MoCo₂Pt in I4/mmm, at 5 GPa; r2SCAN; net spin moment 0.00 Bohr magnetons per atom
CoAgAu₅ in R3m, spins ferromagnetic; PBEsol; net spin moment 0.25 Bohr magnetons per atom